Simulation summary

[HSE06 on r2SCAN+rVV10 geometries] P42/nmc HfO₂ containing 6.25 cation% Al, 3.12 cation% Ce and compensating vacancies on 1.56% of O sites, zero stress, one Hf₂₉Al₂CeO₆₃ special quasirandom structure (SQS) (remark: the same calculation in r2SCAN+rVV10 missed its lab check; the tetragonal cell is distorted, and is tetragonal only on average): E − E_Pca2_1 = -11.7 meV per formula unit
[DFT-PBEsol] non-polar orthorhombic (Pbcn) HfO2 with In on 3.12% of the cation sites and Nb on 3.12% of the cation sites, stress-free, one quasi-random Hf30InNbO64 cell (remark: not checked against measurements): E − E_Pca2_1 = 53.7 meV per formula unit
[DFT-PBEsol] t-ZrO₂:B (P42/nmc) with 6.25% B on the cation sublattice and 1.56% charge-compensating V_O on the O sublattice, zero stress, one Zr₃₀B₂O₆₃ special quasirandom structure (SQS) (remark: the same calculation in r2SCAN+rVV10 missed its lab check; the tetragonal cell is distorted, and is tetragonal only on average): E − E_Pca2_1 = -23.1 meV per formula unit
[DFT (LDA)] m-phase Hf₀.₅Zr₀.₅O₂ (P21/c) with a cerium content of 6.25% of all cations, zero stress, one Hf₁₅Zr₁₅Ce₂O₆₄ special quasirandom structure (SQS) (remark: not checked against measurements): E − E_Pca2_1 = -28.8 meV per formula unit
[DFT (LDA)] antipolar orthorhombic (Pbca) ZrO2 with Si on 6.25% of the cation sites and uncompensated vacancies on 3.12% of the O sites, stress-free, one quasi-random Zr30Si2O62 cell (remark: not checked against measurements): E − E_Pca2_1 = 17.1 meV per formula unit
[DFT (LDA)] m-ZrO₂ (space group P21/c) with substitutional Gd at 3.12% and Sc at 3.12% of cation sites plus charge-compensating vacancies at 1.56% of O sites, zero stress, one Zr₃₀GdScO₆₃ special quasirandom structure (SQS) (remark: not checked against measurements): E − E_Pca2_1 = -34.2 meV per formula unit
[r2SCAN+rVV10] monoclinic (P21/c) ZrO2 with Al on 6.25% of the cation sites, compensating vacancies on 1.56% of the O sites and uncompensated vacancies on 3.12% of the O sites, stress-free, one quasi-random Zr30Al2O61 cell (remark: not checked against measurements): E − E_Pca2_1 = 5.5 meV per formula unit
[HSE06 on r2SCAN+rVV10 geometries] Y-substituted m-phase Hf₀.₅Zr₀.₅O₂ (P21/c) with an Y cation fraction of 6.25% and a compensating O-vacancy fraction of 1.56%, zero stress, one Hf₁₅Zr₁₅Y₂O₆₃ special quasirandom structure (SQS) (remark: not checked against measurements): E − E_Pca2_1 = -59.2 meV per formula unit
[r2SCAN+rVV10] antipolar orthorhombic (Pbca) ZrO2 with La on 12.5% of the cation sites and compensating vacancies on 3.12% of the O sites, with the dopants filling adjacent cation planes in turn, normal to the polar phase's b axis, Zr₂₈La₄O₆₂ supercell, zero stress (remark: not checked against measurements): E − E_Pca2_1 = -7.8 meV per formula unit
[r2SCAN+rVV10] monoclinic (P21/c) ZrO2 with La on 12.5% of the cation sites and Ta on 12.5% of the cation sites, stress-free, one quasi-random Zr24La4Ta4O64 cell (remark: not checked against measurements; the polar phase is strongly distorted): E − E_Pca2_1 = 14.0 meV per formula unit
[r2SCAN+rVV10] antipolar orthorhombic (Pbca) Hf₀.₅Zr₀.₅O₂ where W fills 6.25% and charge-compensating vacancies fill 3.12% of the cation sites, zero stress, one Zr₁₅Hf₁₄W₂O₆₄ special quasirandom structure (SQS) (remark: not checked against measurements): E − E_Pca2_1 = -1.5 meV per formula unit
[HSE06 on r2SCAN+rVV10 geometries] t-ZrO₂:Ni (P42/nmc) with 6.25% Ni on the cation sublattice and 3.12% charge-compensating V_O on the O sublattice, zero stress, one Zr₃₀Ni₂O₆₂ special quasirandom structure (SQS) (remark: the same calculation in r2SCAN+rVV10 missed its lab check): E − E_Pca2_1 = -10.0 meV per formula unit
[DFT-PBEsol] t-Hf₀.₅Zr₀.₅O₂:Bi (P42/nmc) with 12.5% Bi on the cation sublattice and 3.12% charge-compensating V_O on the O sublattice, zero stress, one Hf₁₄Zr₁₄Bi₄O₆₂ special quasirandom structure (SQS) (remark: the same calculation in r2SCAN+rVV10 missed its lab check; the tetragonal cell is distorted, and is tetragonal only on average): E − E_Pca2_1 = -12.2 meV per formula unit
[DFT-r2SCAN] antipolar orthorhombic (Pbca) ZrO2 with Y on 6.25% of the cation sites, compensating vacancies on 1.56% of the O sites and uncompensated vacancies on 3.12% of the O sites, stress-free, one quasi-random Zr30Y2O61 cell (remark: not checked against measurements): E − E_Pca2_1 = -3.0 meV per formula unit
[DFT-PBEsol] HfO₂ + 6.25 at.% Al + 6.25 at.% Nb (cation basis), orthorhombic Pbca, antipolar, zero stress, one Hf₂₈Al₂Nb₂O₆₄ special quasirandom structure (SQS) (remark: not checked against measurements): E − E_Pca2_1 = 1.5 meV per formula unit
[DFT-PBEsol] tetragonal (P42/nmc) HfO2 with Sc on 12.5% of the cation sites and F on 6.25% of the anion sites, stress-free, one quasi-random Hf28Sc4O60F4 cell (remark: the same calculation in r2SCAN+rVV10 missed its lab check; the tetragonal cell is distorted, and is tetragonal only on average): E − E_Pca2_1 = 43.8 meV per formula unit
[DFT-r2SCAN] antipolar orthorhombic (Pbca) HfO2 with Si on 3.12% of the cation sites, stress-free, one quasi-random Hf31SiO64 cell (remark: not checked against measurements): E − E_Pca2_1 = -1.2 meV per formula unit
[DFT (LDA)] t-Hf₀.₅Zr₀.₅O₂:Fe (P42/nmc) with 6.25% Fe on the cation sublattice and 1.56% charge-compensating V_O on the O sublattice, zero stress, one Hf₁₅Zr₁₅Fe₂O₆₃ special quasirandom structure (SQS) (remark: the same calculation in r2SCAN+rVV10 missed its lab check): E − E_Pca2_1 = 14.0 meV per formula unit
[DFT (LDA)] antipolar orthorhombic ZrO₂ (space group Pbca) with substitutional silicon at 3.12% of cation sites and charge-uncompensated vacancies at 3.12% of O sites, zero stress, one Zr₃₁SiO₆₂ special quasirandom structure (SQS) (remark: not checked against measurements): E − E_Pca2_1 = -12.4 meV per formula unit
[DFT (LDA)] tetragonal P42/nmc phase of HfO₂ with Sc on 6.25% of the cation sublattice, 1.56% of O sites vacant for charge compensation and a further 3.12% vacant without compensation, zero stress, one Hf₃₀Sc₂O₆₁ special quasirandom structure (SQS) (remark: the same calculation in r2SCAN+rVV10 missed its lab check; the tetragonal cell is distorted, and is tetragonal only on average): E − E_Pca2_1 = 28.2 meV per formula unit
[DFT (LDA)] tin-doped o-Hf₀.₅Zr₀.₅O₂ (Pbcn), dopant content 18.8% of cation sites, zero stress, one Hf₁₃Zr₁₃Sn₆O₆₄ special quasirandom structure (SQS) (remark: not checked against measurements): E − E_Pca2_1 = 67.1 meV per formula unit
[DFT-r2SCAN] monoclinic (P21/c) ZrO2 with Gd on 12.5% of the cation sites and compensating vacancies on 3.12% of the O sites, stress-free, one quasi-random Zr28Gd4O62 cell (remark: not checked against measurements; a more distorted form of the stress-free polar phase is lower): E − E_Pca2_1 = -37.8 meV per formula unit
[DFT (LDA)] tetragonal (P42/nmc) Hf0.5Zr0.5O2 with Y on 6.25% of the cation sites, Ga on 6.25% of the cation sites and compensating vacancies on 3.12% of the O sites, stress-free, one quasi-random Hf14Zr14Y2Ga2O62 cell (remark: the same calculation in r2SCAN+rVV10 missed its lab check): E − E_Pca2_1 = -38.0 meV per formula unit
[DFT-PBEsol] Mo-doped nonpolar orthorhombic HfO₂ (Pbcn) with 6.25% Mo and 3.12% compensating vacancies, both as fractions of the cation sites, zero stress, one Hf₂₉Mo₂O₆₄ special quasirandom structure (SQS) (remark: not checked against measurements): E − E_Pca2_1 = 43.4 meV per formula unit